First-principles data

## pyrochlore Lu2Ti2O7 (space group Fd-3m)
PBEsol results
G: 106 GPa
modulus of elasticity in tension: 271 GPa

## CsSi8H (space group P21/m, monoclinic)
r2SCAN results
G: 38 GPa
modulus of elasticity in tension: 91 GPa

## cubic NaWO3
r2SCAN results
G: 114 GPa
modulus of elasticity in tension: 294 GPa

## 4H-SnSe2 (space group P63mc)
r2SCAN+rVV10 results
G: 20 GPa
modulus of elasticity in tension: 50 GPa

## FeSnSb (space group P4/mbm)
r2SCAN results
G: 36 GPa
modulus of elasticity in tension: 93 GPa

## Cd5P2I4 (space group P31m, trigonal)
r2SCAN+rVV10 results
G: 10 GPa
modulus of elasticity in tension: 26 GPa

## Li3Sn3S8 (space group R-3m, rhombohedral)
r2SCAN+rVV10 results
G: 18 GPa
modulus of elasticity in tension: 49 GPa

## rock-salt strontium telluride
r2SCAN+rVV10 results
G: 23 GPa
modulus of elasticity in tension: 58 GPa